Simulation summary

| compound | symmetry | theory | result |
|---|---|---|---|
| tetragonal Rb$_{2}$NaEuF$_{6}$ | I4/m, #87 | r²SCAN | V$_{zz}$(Rb) -2.37 ×10²¹ V/m²; η$_{Q}$(Rb) 0.10; magnitude of the Rb quadrupole coupling constant 7.65 MHz; Rb NQR frequency ν$_{NQR}$ (highest line) 3.83 MHz; V$_{zz}$(Na) -0.053 ×10²¹ V/m²; η$_{Q}$(Na) 0.41 |
| tetragonal Ca$_{8}$As$_{5}$I | I-4, #82 | HSE06 | calculated bandgap energy 2.22 eV |
| Chevrel-type CdMo$_{6}$S$_{8}$ | - | r²SCAN | bare Drude plasma energy 1.75 eV; smallest principal Drude plasma energy ħω_p 1.67 eV; position of the lowest plasmon resonance 21.99 eV; solar-weighted absorptance of an optically thick sample 59 %; VLT (10 nm film) 31 %; hyperbolic window width 0.00 eV |
| orthorhombic Hf$_{2}$Nb$_{3}$Ge$_{4}$ | Pnma, #62 | r²SCAN | modulus of rigidity (G) 94.2 GPa; elastic modulus (E) 238 GPa; Poisson's ratio 0.27; theoretical density 9.87 g cm⁻³; modulus of hydrostatic compression 169 GPa; universal anisotropy 0.04 |